DFT results

Ba3NdRu2O9 (P63/m) by r2SCAN → per-axis rms displacement of Ba atoms from equilibrium at 0 K 0.040 Å, per-axis rms displacement of Nd atoms from equilibrium at 0 K 0.030 Å, per-axis rms displacement of Ru atoms from equilibrium at 0 K 0.031 Å, per-axis rms displacement of O atoms from equilibrium at 0 K 0.064 Å
K2CuF4 (Cmce, orthorhombic) by HSE06 → electronic part of the relative permittivity (ε_el) 2.09, index of refraction (n) 1.45, optical birefringence 0.006, below-bandgap Fresnel reflectance 0.033, electronic polarizability 6.89 Å³ per formula unit